r2SCAN+U run on Ti3Ru2Ir3Si2O20 in Cmmm finished: volume = 9.9 Å³ per atom
evGW0 run on Hf2ON2 in R-3m finished: computed band gap = 3.25 eV